A neutral Pd vacancy in La2PdAgGe2 (space group P-6m2) (24-atom cell, from the pure elements) was studied in HSE06 hybrid DFT (remark: doubtful: it includes the strain energy of another functional's geometry), where its defect formation energy equals 2.03 eV.
Within sX-LDA, In3Ga2P5(100) (space group I-4m2, no. 119) (thickness t = 8.0 Å) is found to have an EA of 4.06 eV.
Within HSE06 hybrid DFT, the (11-20) surface of Nb4NiInC2 (space group P-6m2) (7.8 Å film) (remark: doubtful: it includes the strain energy of another functional's geometry) is found to have a surface formation energy of 2.48 J/m2.
Within rMS-RPBEl, Al substituting for Pb (site 4 of 4) in Pb7STe6 (space group P-1) (1 in 14) (remark: doubtful: it includes the strain energy of another functional's geometry) is found to have a substitution energy of 0.25 eV.
The (100) surface of CoAu8 (space group I4/mmm) (4.3 Å film) was studied in r2SCAN meta-GGA (remark: not the ground state), where its work function φ equals 5.17 eV.
Within rev-vdW-DF2, a neutral palladium monovacancy (V_Pd) in Ca4PdAg (space group P4/mmm, no. 123) (24-site supercell) is found to have a DOS within ~0.4 eV of EF of 0.683 states/eV per atom.
Tin at the copper position (Sn_Cu) (site 2 of 2) in enargite Cu3AsS4 (site fraction 1/12) was studied in GGA-PBEsol, where its unit-cell parameter a equals 7.480 angstrom, its unit cell dimension b equals 6.432 angstrom, its unit cell dimension c equals 6.175 angstrom, its mean distance between the dopant and its 4 nearest neighbours equals 2.424 angstrom and its per-atom volume change ΔV/V0 equals 4.858 %.
A neutral oxygen monovacancy (V_O) (site 3 of 6) in MgZnSn3O8 (space group Cm, no. 8) (26-site supercell) was studied in r2SCAN+rVV10, where its calculated widest DOS gap near the Fermi level EF equals 1.895 eV and its calculated E_LUMO − E_HOMO equals 1.895 eV.
Within r2SCAN meta-GGA, Mg6AuBi2(10-10) (space group P-62m, no. 189) (thickness t = 19.8 Å) (remark: doubtful) is found to have a work function φ of 3.73 eV.
The (100) surface of BiInSe3 (space group Pnma) (14.7 Å film) was studied in HISS (remark: doubtful: it includes the strain energy of another functional's geometry), where its surface formation energy equals 0.35 J/m2.
LaZrNi2Ge2(11-20) (space group P-3m1, no. 164) (thickness t = 8.3 Å) was studied in HISS, where its DOS within ~0.2 eV of EF equals 0.252 states/eV per atom.
Gold at the lithium position (Au_Li) in LiIrSn4 (space group Fmmm, no. 69) (site fraction 1/4) was studied in DFT-LDA, where its DOS within ~0.4 eV of EF equals 0.278 states/eV per atom.